{"formula": "CaAl2O4", "sg": "Fd-3m", "xc": "r2SCAN+rVV10", "E_form [eV atom⁻¹]": -3.23, "experiment": "CaAl2O4 (amorphous): formation enthalpy -550 kcal/mol"}
{"formula": "NaCl-type SnTe", "xc": "r2SCAN+rVV10", "E_form [eV atom⁻¹]": -0.28, "experiment": "formation enthalpy -61.2 kJ/mol (NaCl structure (B1), 298 K)"}
{"formula": "Y2CuGeBi", "sg": "P63/mmc", "xc": "r²SCAN", "E_form [eV atom⁻¹]": -0.89}
{"formula": "Fe9HoSc2", "sg": "R-3m", "xc": "r²SCAN", "E_form [eV atom⁻¹]": -0.09}
{"formula": "C2NbTa", "sg": "R-3m", "xc": "r²SCAN", "E_form [eV atom⁻¹]": -0.67}
{"formula": "K3NbO8", "sg": "I-42m", "xc": "r²SCAN", "E_form [eV atom⁻¹]": -1.54}
{"formula": "CaLa8O24Sc7", "sg": "P-1", "xc": "HSE06", "E_form [eV atom⁻¹]": -3.53}
{"formula": "Sc6Cd5Al", "sg": "Cmmm", "xc": "r²SCAN", "E_form [eV atom⁻¹]": -0.35}